HgCu₂GeS₃Te(010) surface (space group Cm), 11.9 Å thick by r2SCAN+SOC (remark: doubtful: it includes the strain energy of another functional's geometry) -> surface formation energy 0.40 J m⁻²